[r²SCAN] ZnCdMgO3 (P-4m2), neutral Zn(Mg), 48-atom host supercell: computed largest spacing between adjacent energy levels near the Fermi level = 1.110 eV, computed energy of the lowest unoccupied state relative to the highest occupied state = 1.110 eV
[GGA-PBEsol] TaAsTe (Immm), (001) surface, 12.9 Å film: surface formation energy = 1.25 J/m²
[vdW-DF2] Na4Ba4SeS3F4 (I4mm) (remark: doubtful: it includes the strain energy of another functional's geometry): alloy formation enthalpy from the P4/nmm parent compounds BaNaSeF and BaNaSF = 2.553 meV atom⁻¹
[HSE] MoNb2ZrS8 (P3m1), Cr(Nb) (site 1 of 2), 1-in-6 replacement (remark: doubtful: it includes the strain energy of another functional's geometry): substitution energy = 1.94 eV